Simulation summary

Crystal; Space group; System; Functional; Remark; Result; lab value
ordered Hf0.5Ti0.5AsBr; -; isolated sheet, biaxial in-plane strain ε = +1%; DFT (LDA); doubtful; EA 4.24 eV; -
WTiCB; No. 160; -; RPBE; -; "DOS within ~0.2 eV of E_F 0.386 states/eV per atom; mean Fermi speed 4.411 10⁵ m/s"; -
ordered Hf0.6Zr0.4N; No. 166; uniaxial [1-100] strain of +2%; DFT (r2SCAN); -; "DOS within ~0.2 eV of E_F 0.318 states/eV per atom; strain energy 5.031 meV atom⁻¹; axial stress under uniaxial loading (tensile positive) 7.135 GPa"; -
Na2CoMnO4; P-3m1; -; SevenNet-0 (machine-learned potential); -; volume per atom 10.9 Å³/atom; -
AuRbSe; No. 63; +2.4% biaxial strain in (100), no Poisson relaxation; DFT-PBEsol; -; "lowest optical-branch frequency at the BZ center (negative for an imaginary mode) 10.52 cm⁻¹; mean electronic dielectric constant ε_∞ 4.663; isotropically averaged refractive index n(λ → ∞) 2.159"; -
ordered In0.5Ga0.5Sb; No. 156; +2% biaxial strain in (0001), no Poisson relaxation; WC; without LO-TO splitting; highest-frequency Γ mode without LO–TO splitting 197 cm⁻¹; -
Co3RuSi8; No. 12; at p = 1.5 GPa; DFT-PBE; -; volume per atom 13.3 Å³/atom; -
Ta7Fe6; R-3m; +1.6% biaxial strain in the (0001) plane, other dimensions held; DFT-PBEsol; -; "DOS within ~0.4 eV of E_F 1.102 states/eV per atom; spin polarization around the Fermi energy -12.72 %; max. atomic spin moment m_s 1.232 Bohr magnetons; avg. in-plane stress (+ = tension) 8.485 GPa"; -
Ge2PBr; -; sheet; HSEsol; -; theoretical band gap 1.63 eV; -
Ge3N4; I-43d; -; PBEsol+D3(BJ); doubtful: it includes the strain energy of another functional's geometry; formation enthalpy -0.18 eV atom⁻¹; Ge3N4 (phase not stated): formation enthalpy = -15.7 kcal/mol (298 K)
rock-salt TiN; Fm-3m; -; DFT-PBEsol; without LO-TO splitting; highest-frequency Γ mode without LO–TO splitting 538 cm⁻¹; -
Bi2PbMg; No. 123; -; DFT-PBEsol; -; "ρ 9.560 g cm⁻³; mean nearest-neighbor separation 3.266 Å; a 4.024 Å; cell parameter along the c axis 6.968 Å; ⟨d_NN⟩ (Mg site, 14-fold coordination) 3.512 Å"; -
Hg3Cd2MgS6; No. 156; -; DFT-PBEsol; -; volume per atom 24.8 Å³/atom; -
monoclinic ZrO2; -; uniaxial [001] strain of +1%; rigid-ion Morse (force field); -; "strain energy 0.574 meV atom⁻¹; axial stress under uniaxial loading (tensile positive) 1.470 GPa"; -
ordered BaZr0.5Ti0.5O3; No. 99; biaxially strained by -3% in the (110) plane; rigid-ion Morse (force field); doubtful; lowest optical-branch frequency at the BZ center (negative for an imaginary mode) 102.7 cm⁻¹; -
WPtSi; Pnma; -; DFT-PBE; -; volume per atom 14.7 Å³/atom; -
Pt6CoMn; No. 123; -; PET-OMat-S (machine-learned potential); without LO-TO splitting; highest-frequency Γ mode without LO–TO splitting 197 cm⁻¹; -
CaOsS3; Pm-3m; -; TPSS; doubtful: it includes the strain energy of another functional's geometry; formation enthalpy -0.35 eV atom⁻¹; -
ordered Sc0.75Al0.25N; No. 65; -; DFT (LDA); -; lowest optical-branch frequency at the BZ center (negative for an imaginary mode) 175.4 cm⁻¹; -
Bh CoPt; P-6m2; at 2 GPa; LAK; -; "DOS within ~0.2 eV of E_F 0.786 states/eV per atom; mean Fermi speed 4.485 10⁵ m/s; spin polarization around the Fermi energy -66.74 %; max. atomic spin moment m_s 2.144 Bohr magnetons"; CoPt (CuAuI type, P4/mmm) at ambient pressure: ordered moment = 1.6 μB (for Co, ordered)
2H-YCuO2; P63/mmc; -; DFT (r2SCAN); -; theoretical band gap 2.98 eV; YCuO2 (phase not stated): optical gap = 3.5 eV
Re2AuCuO8; No. 82; -; DFT-PBEsol; -; "ρ 8.156 g cm⁻³; mean nearest-neighbor separation 1.832 Å; a 5.506 Å; cell parameter along the c axis 10.22 Å; ⟨d_NN⟩ (Cu site, 4-fold coordination) 2.156 Å"; -
Al3In2Sc2N7; No. 160; -; SevenNet-0 (machine-learned potential); without LO-TO splitting; highest-frequency Γ mode without LO–TO splitting 681 cm⁻¹; -
In2AlSbAs2; Imm2; -; DFT-PBE; -; lowest optical-branch frequency at the BZ center (negative for an imaginary mode) 45.29 cm⁻¹; -